First-principles data

With RPBE + defect scattering theory, we obtain for interstitial H in PtSi (space group Pnma) (remark: not checked against measurements; the crystal distorts easily, so it may depend on the cell; may depend on the cell's size; may not be converged with the cell's size) a residual resistivity in the dilute limit (averaged over directions) of 17.7 μΩ cm per at.%.
With r²SCAN+rVV10, we obtain for HfI4 adsorbed on a full inhibitor layer of butylphosphonic acid (bound by BuPO3H2 + OH* → PC4H10O3* + H2O; 3.4 per nm²) on amorphous SiO2 with 4.1 OH per nm² (1.45 nm² cell) (remark: one patch of a glass that a learned potential made; the slab has a lower form) a shortest distance from the molecule's Hf to an inhibitor's O of 1.99 Å, a height of the precursor's Hf above the undisturbed layer's top heavy atom of -3.3 Å and a net Bader charge of the adsorbed molecule of 0.08 e.
Calculations on a C atom (in C6H15InN; bonded to 2 H, C and In) of reacted (3-dimethylaminopropyl)dimethylindium (split into C6H15InN (on O) and CH3 (on In)) on pristine surface of amorphous InGaZnO4 (surface coverage 0.86 nm⁻²) with r²SCAN ΔSCF on r²SCAN+rVV10 geometries (remark: not checked against measurements; one small patch, and a learned potential made the glass; other products may be lower) yield a core-level C 1s binding-energy shift (relative to C bonded to 2 H, C and In in gaseous InMe2(dmp)) of 0.82 eV, an initial-state part of the C 1s shift (relative to C bonded to 2 H, C and In in gaseous InMe2(dmp)) of 1.81 eV and a final-state (screening) part of the C 1s shift (relative to C bonded to 2 H, C and In in gaseous InMe2(dmp)) of -0.99 eV.
Calculations on the surface reaction WCl5* + Si* → WCl4* + SiCl* on the Si-terminated (112) surface of tetragonal WSi2 with r²SCAN+rVV10//rev-vdW-DF2 (remark: the same calculation in rev-vdW-DF2 missed its lab check; a lower path, on which other bonds change too, may exist; a reactant or product has no intact minimum) yield an activation barrier from the separately adsorbed reactants of 1.04 eV.